- NaCaMgFeSi4O12 (C2): r²SCAN+U, with HSE06's ε∞ maximum zone-center phonon frequency with LO-TO splitting 1140 cm⁻¹
- monoclinic gadolinium molybdate: r²SCAN+U+rVV10, with HSE06's ε∞ maximum zone-center phonon frequency with LO-TO splitting 965 cm⁻¹, birefringence in the static limit 0.579